PBEsol on rescaled r2SCAN geometries (VASP) predicts that H occupying an interstitial site at the (4,4)-type quadruple Shockley SF parallel to (0001) in silicon carbide [P6_3mc, #186] (4H polytype, Zhdanov symbol read towards the Si-terminated face, charge state q = +1) (remark: not checked against measurements; a relaxation didn't converge; uncertain by about 0.01 eV from the potential step across the fault) has a ΔE_seg (most stable site in or adjacent to the polar fault vs. the side where the guest is lower in energy, < 0 if bound) of 0.067 eV.

transition-state theory on ωB97M-V//PBE0-D3(BJ) predicts that the gas-phase reaction BiH2(NHtBu) → BiH + tBuNH2 (remark: not checked against measurements; the products need a change of spin) has a log10 of the first-order rate coefficient at the high-pressure limit, in s⁻¹, at 200 °C of -3.2, a log10 of the first-order rate coefficient at the high-pressure limit, in s⁻¹, at 300 °C of -0.4 and a log10 of the first-order rate coefficient at the high-pressure limit, in s⁻¹, at 400 °C of 1.7.

scalar-relativistic r2SCAN predicts that an isolated neutral Ne–Kr atom pair (lowest-energy electronic solution found, interaction potential in units of the bare nucleus–nucleus Coulomb energy) (remark: this method missed its lab check on noble gases' repulsion below 80 eV) has a screening function χ at an internuclear separation of 0.45 Å of 0.0877, a screening function χ at an internuclear separation of 0.5 Å of 0.0730, a screening function χ at an internuclear separation of 0.6 Å of 0.0516, a screening function χ at an internuclear separation of 0.7 Å of 0.0358, a screening function χ at an internuclear separation of 0.8 Å of 0.0246 and a screening function χ at an internuclear separation of 0.9 Å of 0.0172.

rev-vdW-DF2 gives the MoO2Cl2 + SiH3 → MoO2Cl + SiH3Cl reaction with all species adsorbed on the Si-terminated (112) surface of the tetragonal phase of MoSi2 (remark: this method missed its lab check; only an estimate, as no saddle converged) an activation energy Ea (reference: reactants adsorbed separately) of 3.23 eV.

HSE predicts that an O vacancy near the HfO2/SiO2/Si0.75Ge0.25(001) interface (Si0.75Ge0.25 strained to Si) (0.3 Å into the Si0.75Ge0.25 from interface 1, the upper (001) face of Si0.75Ge0.25 against SiO2, total charge +1, reaction: Si-H-Si → Si-Si + H on a nearby anion) (remark: one path at one site in one model; not checked against measurements) has a ΔE‡ (forward) of 2.20 eV.

LAK on r2SCAN geometries gives a Zn atom (bonded to 4 O; 3.95 Å from the defect) at interstitial H (charge +1; as a hydroxyl; nearest metals Ga at 2.4 Å, In at 2.6 Å, Ga at 2.8 Å, Ga at 2.9 Å and Zn at 3.0 Å) in InGaZnO4 (amorphous) (remark: such values missed their lab check; a learned potential made the glass; includes a lasting rearrangement of the glass) a ⁶⁷Zn C_Q of -22.7 MHz.

B2GP-PLYP-D3(BJ)//ωB97X-D3(BJ) gives the gas-phase dissociation nPrNH2 → CH3CH2CH2NH + H (parent molecule: propylamine) (remark: not checked against measurements) a BDE(0 K) of 4.11 eV.

HSE06 on r2SCAN geometries predicts that an O atom (bonded to 4 Zn at 1.92 to 2.15 Å) in amorphous Ga-Zn oxide (Ga:Zn = 1:5) (defect-free, quenched sample 1) (remark: such values missed their lab check; a learned potential made the glass) has a NQCC C_Q for ¹⁷O of 2.87 MHz.